DFT results

The etch step (*Si)SiI3 + I(g) → *Si• + SiI4(g) (I• breaking the last Si-Si back bond; once the site has reacted with 2 HI) on (2×1)-reconstructed Si(100) carrying one H on every dimer atom (lateral cell area of 1.18 nm²) was studied in r2SCAN+rVV10 (remark: this method missed its lab check on barriers; a barrierless path may exist; a lower path may exist; its electronic state is in doubt; other bonds change too; semilocal DFT tends to lower or remove radicals' barriers; without the halogen atom's spin-orbit coupling), where its transition-state energy (relative to the separated reactants) equals 0.72 eV.
The reaction MoCl5 → MoCl4* + Cl* at a full inhibitor layer of trichloro(propyl)silane (bound by Si(nPr)Cl3 → SiC3H7* + 3 Cl*; 1.3 per nm²), less one molecule per cell, on W (110), bare (lateral cell area: 1.48 nm²) was studied in r2SCAN+rVV10 (remark: not checked against measurements; the inhibitors move aside, over an unknown barrier), where its transition-state energy (relative to the separated reactants) equals -6.92 eV and its shift of the transition-state energy by the inhibitor (inhibited less uninhibited surface, each at its best site) equals -0.16 eV.
The reaction OMe* + SiMe3(NMe2) → NMe2* + SiMe3(OMe) (SiMe3(NMe2) = (dimethylamino)trimethylsilane) on α-cristobalite SiO2(101) with 4.9 OCH3 per nm² (1.63 nm² cell) was studied in rev-vdW-DF2//r2SCAN+rVV10 (remark: r2SCAN+rVV10 missed its lab check on barriers), where its transition-state energy (relative to the separated reactants) equals 1.47 eV.
The reaction O-H* + MoO2Cl2 → O-MoO2Cl* + HCl at a full inhibitor layer of benzotriazole (bound by benzotriazole + OH* → C6H4N3* + H2O; 3.6 per nm²) on a-Al2O3 slab with 7.2 surface OH per nm² (lateral cell area: 1.11 nm²) was studied in ωB97M-V//r2SCAN+rVV10 (remark: not checked against measurements; one patch of a glass that a learned potential made; the slab has a lower form), where its transition-state energy (relative to the separated reactants) equals 0.93 eV, its activation barrier (from the adsorbed state) equals 1.48 eV, its reaction energy (from the separated reactants to the adsorbed products) equals 0.27 eV and its reaction energy (from the separated reactants to the separated products) equals 0.85 eV.
The reaction O-H* + Ru(EtCp)2 → O-Ru(EtCp)* + EtCpH (Ru(EtCp)2 = bis(ethylcyclopentadienyl)ruthenium) at a full inhibitor layer of butanethiol (bound by BuSH + OH* → C4H9S* + H2O; 3.1 per nm²) on a-Ta2O5 slab with 4.7 surface OH per nm² (lateral cell area: 1.27 nm²) was studied in optB88-vdW//r2SCAN+rVV10 (remark: not checked against measurements; from a constrained structure, not a true saddle; one patch of a glass that a learned potential made; the slab has a lower form), where its transition-state energy (relative to the separated reactants) equals 0.36 eV, its activation barrier (from the adsorbed state) equals 1.43 eV and its shift of the transition-state energy by the inhibitor (inhibited less uninhibited surface, each at its best site) equals 0.52 eV.
The reaction [C6H15O3Si]* + Ru(tmm)(CO)3 → [C6H15O3Si]Ru(tmm)(CO)2* + CO (Ru(tmm)(CO)3 = tricarbonyl(trimethylenemethane)ruthenium) at a full inhibitor layer of trimethoxy(propyl)silane (bound by Si(nPr)(OMe)3 → SiC6H15O3* + ½ H2; 1.8 per nm²) on Pt (111), bare (lateral cell area: 1.67 nm²) was studied in rev-vdW-DF2//r2SCAN+rVV10 (remark: not checked against measurements; an unconfirmed saddle), where its transition-state energy (relative to the separated reactants) equals 1.36 eV and its activation barrier (from the adsorbed state) equals 1.81 eV.
The reaction [C2H6N]* + Ru(dmbd)(CO)3 → [C2H6N]Ru(dmbd)(CO)2* + CO (Ru(dmbd)(CO)3 = tricarbonyl(2,3-dimethylbutadiene)ruthenium) at a full inhibitor layer of bis(dimethylamino)dimethylsilane (bound by SiMe2(NMe2)2 → SiC4H12N* + C2H6N*; 1.1 per nm²) on clean TiN(100) (lateral cell area: 1.78 nm²) was studied in optB88-vdW//r2SCAN+rVV10 (remark: not checked against measurements; from a constrained structure, not a true saddle; its electronic state is in doubt), where its transition-state energy (relative to the separated reactants) equals 1.00 eV and its activation barrier (from the adsorbed state) equals 1.92 eV.
Within optB88-vdW//r2SCAN+rVV10, the reaction O-[C6H11]* + MoO2Cl2 → O-MoOCl2(O[C6H11])* at a full inhibitor layer of 3-hexyne (bound by hexyne + H* → C6H11*; 2.7 per nm²) on amorphous TiO2 with 4.1 OH per nm² (1.46 nm² cell) (remark: not checked against measurements; an unconfirmed saddle; one patch of a glass that a learned potential made) is found to have a transition-state energy (relative to the separated reactants) of 0.30 eV and an activation barrier (from the adsorbed state) of 0.99 eV.
Within HSE06-D3(BJ)//r2SCAN+rVV10, the reaction [C2H3O2]* + Ti(NMe2)4 → NMe2* + [C2H3O2]Ti(NMe2)3 (Ti(NMe2)4 = tetrakis(dimethylamido)titanium) at a full inhibitor layer of acetic acid (bound by AcOH + NH2* → C2H3O2* + NH3; 4.3 per nm²) on amorphous Si3N4 with surface densities of 4.3 NH2 and 4.3 NH per nm² (lateral cell area: 1.16 nm²) (remark: not checked against measurements; its edge-sharing tetrahedra may be unusually reactive; one patch of a glass that a learned potential made; the slab has a lower form) is found to have a transition-state energy (relative to the separated reactants) of 2.20 eV, an activation barrier (from the adsorbed state) of 3.04 eV, a reaction energy (from the separated reactants to the adsorbed products) of 0.61 eV and a reaction energy (from the separated reactants to the separated products) of -0.36 eV.
Within optB88-vdW//r2SCAN+rVV10, the reaction Ru(EtCp)(dmpd) → C14H19Ru* + H* (by C-H scission; Ru(EtCp)(dmpd) = (2,4-dimethylpentadienyl)(ethylcyclopentadienyl)ruthenium) at a full inhibitor layer of pyridine (bound by pyridine → pyridine*; 2.5 per nm²) on Ru (0001), bare (lateral cell area: 1.57 nm²) (remark: not checked against measurements) is found to have a transition-state energy (relative to the separated reactants) of 1.28 eV, an activation barrier (from the adsorbed state) of 2.27 eV, a shift of the transition-state energy by the inhibitor (inhibited less uninhibited surface, each at its best site) of 2.33 eV and a reaction energy (from the separated reactants to the adsorbed products) of 0.72 eV.
The reaction [C4H10N]* + Ru(EtCp)2 → EtCp* + [C4H10N]Ru(EtCp) (Ru(EtCp)2 = bis(ethylcyclopentadienyl)ruthenium) at a full inhibitor layer of butylamine (bound by BuNH2 → C4H10N* + ½ H2; 6.1 per nm²) on bare Cu(111) (1.48 nm² cell) was studied in r2SCAN+rVV10 (remark: not checked against measurements; a surface atom is drawn up, over an unknown barrier; an inhibitor lifts off the surface, over an unknown barrier; from a constrained structure, not a true saddle), where its transition-state energy (relative to the separated reactants) equals 5.73 eV and its activation barrier (from the adsorbed state) equals 6.15 eV.
Within rev-vdW-DF2//r2SCAN+rVV10, the reaction Mo(NtBu)2(NMe2)2 → Mo(NtBu)(NMe2)2* + NtBu* (Mo(NtBu)2(NMe2)2 = bis(tert-butylimido)bis(dimethylamido)molybdenum) at a full inhibitor layer of 3-hexyne (bound by hexyne → C6H9* + ½ H2; 3.3 per nm²) on Mo (110), bare (lateral cell area: 1.54 nm²) (remark: not checked against measurements; from a constrained structure, not a true saddle; its electronic state is in doubt) is found to have a transition-state energy (relative to the separated reactants) of 5.76 eV, an activation barrier (from the adsorbed state) of 6.41 eV and a shift of the transition-state energy by the inhibitor (inhibited less uninhibited surface, each at its best site) of 9.97 eV.
The reaction O-H* + MoO2Cl2 → O-MoO2Cl* + HCl at a full inhibitor layer of (dimethylamino)trimethylsilane (bound by SiMe3(NMe2) + H* → SiC3H9* + C2H7N; 2.5 per nm²), less one molecule per cell, on amorphous HfO2 with 6.7 OH per nm² (1.19 nm² cell) was studied in rev-vdW-DF2//r2SCAN+rVV10 (remark: not checked against measurements; one patch of a glass that a learned potential made), where its transition-state energy (relative to the separated reactants) equals -0.54 eV, its activation barrier (from the adsorbed state) equals 0.68 eV, its shift of the transition-state energy by the inhibitor (inhibited less uninhibited surface, each at its best site) equals 0.26 eV, its reaction energy (from the separated reactants to the adsorbed products) equals -0.94 eV and its reaction energy (from the separated reactants to the separated products) equals -0.57 eV.
The reaction Si-C + H2S → Si-SH + H-C of one molecule with one Si-C bond in hydrogenated amorphous silicon carbonitride (SiCN:H) with 39% H (modelled as Si36N22C28H54) (mean over 3 typical bonds) was studied in r2SCAN on r2SCAN+rVV10 geometries (remark: barely checked against measurements; the glass is a bond-switching model; probably about 0.2 eV too low, to judge by coupled cluster on molecules; many such bonds gave no path), where its transition-state energy (relative to the free gas and the empty glass) equals 2.97 eV and its activation barrier (from the molecule's lowest state beside the bond) equals 2.16 eV.
Within rev-vdW-DF2//r2SCAN+rVV10, the reaction O-H* + Ru(tmm)(CO)3 → O-Ru(CO)3(tmm·H)* (Ru(tmm)(CO)3 = tricarbonyl(trimethylenemethane)ruthenium) at a full inhibitor layer of trimethoxy(propyl)silane (bound by Si(nPr)(OMe)3 + H* → SiC5H13O2* + CH4O; 2.3 per nm²), less one molecule per cell, on hydroxylated m-ZrO2(-111) slab carrying 4.5 bridging OH per nm² (lateral cell area: 1.33 nm²) (remark: not checked against measurements; from a constrained structure, not a true saddle; the true top may be higher) is found to have a transition-state energy (relative to the separated reactants) of 0.24 eV, an activation barrier (from the adsorbed state) of 1.11 eV and a shift of the transition-state energy by the inhibitor (inhibited less uninhibited surface, each at its best site) of -0.14 eV.